Simulation summary

| Compound | Symmetry | Method | Result |
|---|---|---|---|
| FrRbSeO3 | P-3m1 | r²SCAN shifted to the HSE06 gap | refractive index at long wavelengths 1.69; electronic permittivity 2.87; refractive index at 589 nm 1.72; birefringence at long wavelengths 0.076; birefringence at 589 nm 0.082; Abbe number 43 |
| KCaCrO4 | P21/m | r²SCAN+U | magnetisation 0.10 T |
| Ti4ZnBi | Cmmm | r2SCAN | colour CIELAB (L*) 76; colour CIELAB (a*) 2; colour CIELAB (b*) 0.00; colour CIELAB (C*) 2 |
| Li2ZnS2 | P3m1 | HSE06 | calculated band gap 3.34 eV |
| PrCo2B2C | I4/mmm | r2SCAN | field gradient Vzz (Co) 5.07 ×10²¹ V/m²; field gradient's asymmetry (Co) 0.00; quadrupole coupling size (Co) 51.5 MHz; highest NQR line (Co) 11.0 MHz; field gradient Vzz (B) -1.08 ×10²¹ V/m²; field gradient's asymmetry (B) 0.00 |
| Gd3GaO6 | Cmc21 | r2SCAN | mean Bader charge (Gd) 2.15 e; mean Bader charge (Ga) 1.85 e; mean Bader charge (O) -1.38 e |
| TbHg | Pm-3m | r2SCAN | nearest neighbours (Tb–Hg) 3.21 Å |
| LaMgPd2Al | P4/nmm | r2SCAN | wavelength (dip in reflectance) 410 nm; reflectance (dip in reflectance) 37 % |
| C10H4Br4N2 | Cc | HSE06 | calculated least direct gap 4.25 eV; calculated band gap with spin-orbit coupling 4.16 eV |
| ScZr5Ir6 | C2/m | r2SCAN | field gradient Vzz (Sc) -1.52 ×10²¹ V/m²; field gradient's asymmetry (Sc) 0.17; quadrupole coupling size (Sc) 8.10 MHz; highest NQR line (Sc) 1.73 MHz |
| CaMgAu6 | Pmm2 | r2SCAN | elastic constant (C11) 153 GPa; elastic constant (C12) 93.3 GPa; elastic constant (C13) 84.5 GPa; elastic constant (C22) 117 GPa; elastic constant (C23) 85.4 GPa; elastic constant (C33) 140 GPa |
| K3Al2(PO4)3 | Pna21 | r2SCAN | elastic constant (C11) 46.0 GPa; elastic constant (C12) 22.3 GPa; elastic constant (C13) 19.6 GPa; elastic constant (C22) 92.8 GPa; elastic constant (C23) 20.9 GPa; elastic constant (C33) 57.3 GPa |
| Ba2SrU3N8 | R3m | r2SCAN | elastic constant (C11) 192 GPa; elastic constant (C12) 106 GPa; elastic constant (C13) 30.2 GPa; elastic constant (C33) 97.0 GPa; elastic constant (C44) 21.8 GPa; elastic constant (C14) 13.3 GPa |
| Na3Ag3ZnCl8 | R-3m | r2SCAN | energy above hull 25 meV/atom; cohesive energy 2.94 eV/atom; density 3.62 g/cm³ |
| ScTiIr2 | P4/mmm | r2SCAN | interband ε2 (3 eV) 19; interband ε2 (5 eV) 14 |
| CsRbVSe3 | C2/m | r²SCAN+rVV10 | distance to the next valence band of its spin 0.00 eV |
| KNbMoO6 | P3 | r2SCAN | field gradient Vzz (K) -1.04 ×10²¹ V/m²; field gradient's asymmetry (K) 0.00; quadrupole coupling size (K) 1.52 MHz; highest NQR line (K) 0.758 MHz; field gradient Vzz (Nb) 7.13 ×10²¹ V/m²; field gradient's asymmetry (Nb) 0.00 |
| Th2Cd3Pb3 | Pmmm | r2SCAN | resistivity times mean free path along worst axis 15.5 ×10⁻¹⁶ Ω m² |
| PtCuGa | P3m1 | r2SCAN | calculated band gap 0.00 eV |
| Rb3InSb2 | Ibam | r²SCAN+rVV10 | electron mass (along a) 0.15 m_e; electron mass (along c) 0.17 m_e; electron mass (along b) 0.19 m_e |
| TiTa5Mo6 | Immm | r2SCAN | electrons per atom (filled shells, Ti 3d) 2.8; band centre from the Fermi level (filled shells, Ti 3d) -1.34 eV; electrons per atom (filled shells, Ta 5d) 3.9; band centre from the Fermi level (filled shells, Ta 5d) -2.03 eV; electrons per atom (filled shells, Mo 4d) 5.3; band centre from the Fermi level (filled shells, Mo 4d) -1.91 eV |
| La2NiO4 | Cmce | r2SCAN | mean spins with what they induce (Ni) 1.82 μB |
| CsCaRhF6 | Imma | r2SCAN | calculated least direct gap 1.57 eV |
| Ce2HSe2F | P-6m2 | r2SCAN | mean Bader basin volume (Ce) 19.4 Å³; mean Bader basin volume (H) 8.6 Å³; mean Bader basin volume (Se) 30.3 Å³; mean Bader basin volume (F) 11.5 Å³ |